DFT results

| Compound | Space group | Method | Remark | Result |
|---|---|---|---|---|
| Ta5Al | Cmmm | EAM (force field) | doubtful: it relaxed to a cell whose proportions differ from the given one's by over 8%; without LO-TO splitting | ω_max(Γ) 259 cm^-1 |
| ordered Mg0.5Zn0.5WO4 | P2 | CHGNet 0.3.0 (machine-learned potential) | - | shear modulus (VRH average) 37.60 GPa; VRH Young's modulus 101.4 GPa; Poisson's ratio ν_H in the Hill approximation 0.348; polycrystalline longitudinal elastic wave velocity v_l 4.792 km/s; polycrystalline transverse sound velocity 2.313 km/s; Θ_D (elastic) 342.6 K |